DFT results

In3Se4 in R-3m by PBEsol+D3(BJ) (remark: doubtful: it includes the strain energy of another functional's geometry) => formation energy -0.5 eV atom⁻¹
PdPtSi4V6 in Pm by SCAN (remark: doubtful: it includes the strain energy of another functional's geometry) => formation energy -0.5 eV atom⁻¹
CoFeGaSi in F-43m by PBEsol => formation energy -0.4 eV atom⁻¹
AsO8VY2 in I-4 by AM05 (remark: doubtful: it includes the strain energy of another functional's geometry) => formation energy -2.7 eV atom⁻¹
Co3Fe2Ni2Pt in Cmmm by PET-OMat-S (machine-learned potential) => formation energy -0.1 eV atom⁻¹
Ni3Ag5Au4In4 in P-43m by HSE06 (remark: doubtful: it includes the strain energy of another functional's geometry) => formation energy 0.0 eV atom⁻¹
Au3Sn4 in C2/m by vdW-DF3-opt2 (remark: doubtful: it includes the strain energy of another functional's geometry) => formation energy -0.1 eV atom⁻¹
Ti3Rh3Pt3CuPd2 in P-1 by HSE06 => formation energy -0.8 eV atom⁻¹